| Crystal | Space group | System | Theory | Remark | Surface energy [J/m²] |
|---|---|---|---|---|---|
| TaNb5Mo6 | Immm | (001) surface, 13.5 Å film | PBEsol | - | 2.86 |
| SrSiV2O8 | P-3 | (10-10) surface, 13.8 Å film | BEEF-vdW | doubtful: it includes the strain energy of another functional's geometry | 0.82 |
| Ca<sub>3</sub>Mg<sub>3</sub>In<sub>2</sub>Ga intermetallic | P-62m, No. 189 | (10-10)-oriented surface, 6.9 Å film | HSE12 | doubtful: it includes the strain energy of another functional's geometry | 0.87 |
| tricobalt boride | Pnma, No. 62 | (100)-oriented surface, 7.6 Å film | HSE06 | doubtful: it includes the strain energy of another functional's geometry | 2.05 |